Within DD-r2SCANH, 3R-MoS2 (space group R3m) (+6.75% shear strain between [11-20] and [0001]) is found to have a theoretical energy gap of 1.47 eV.
Within PET-OMat-S (machine-learned potential), Ni4InCo (space group Pm) is found to have a formation enthalpy of 0.10 eV per atom.
Within PBEsol0, MoCa2O5 (space group C2) (biaxially strained by -2.25% in the (001) plane) is found to have a theoretical energy gap of 5.30 eV.
RhRbS2 (space group R3m) (keeping the CsRhS2 lattice) was studied in PBEsol+DMFT, where its largest local d moment surviving at long times in the paramagnet equals 0.040 Bohr magnetons and its largest instantaneous d-shell magnetic moment equals 1.163 Bohr magnetons.
Within PBEsol+DMFT, PdFe4 (space group C2/m) is found to have a theoretical energy gap of 0.00 eV.
Within r2SCAN+D3(BJ), AgF2 (space group Immm) (biaxially strained by +1.5% in the (010) plane) is found to have a cell parameter a of 3.463 angstrom, a c of 5.520 angstrom, a density of 5.831 g/cm³, a mean nearest-neighbour distance of 2.133 angstrom, a shortest Ag–neighbor distance in the first coordination shell of 2.133 angstrom and a longest Ag bond length in the first coordination shell of 2.133 angstrom. Experimentally, unstrained AgF2 (Pbca) has a density of 5.942 g/cm³ (293 K).
TiSTe (space group P3m1) was studied in r2SCAN+D3(BJ), where its DOS within ~0.2 eV of EF equals 0.377 states/eV per atom.
Within HSE06+D3(BJ), SbSeCl (space group Cm) is found to have a theoretical energy gap of 1.62 eV.
KHg4Bi3 (space group P4/mmm) (-4.5% biaxial strain in the (001) plane) was studied in r2SCAN, where its cell parameter a equals 5.481 angstrom, its c equals 8.650 angstrom, its density equals 9.382 g/cm³, its mean nearest-neighbour distance equals 3.133 angstrom, its shortest Hg–neighbor distance in the first coordination shell equals 3.004 angstrom and its longest Hg bond length in the first coordination shell equals 3.158 angstrom.
ordered Mg2Zn0.5Hg0.5As2 (space group P3m1) (-4.5% [0001] uniaxial strain, lateral dimensions fixed) was studied in TPSS, where its median photon energy of the optical transitions equals 3.091 eV, its E(ε) − E(0) equals 15.96 meV per atom and its uniaxial stress (+ tensile, − compressive) equals -4.995 GPa.
NiHf3C (space group Cmcm) was studied in HSE06, where its formation enthalpy equals -0.64 eV per atom.
ordered Cd0.75Mg0.25S0.75Se0.25 (space group P4/mmm) was studied in PBEsol, where its DOS within ~0.2 eV of EF equals 0.109 states/eV per atom, its G_Hill equals 38.95 GPa, its Hill-averaged Young's modulus equals 100.6 GPa, its C11 equals 141.8 GPa, its C12 equals 50.47 GPa and its C13 equals 49.51 GPa.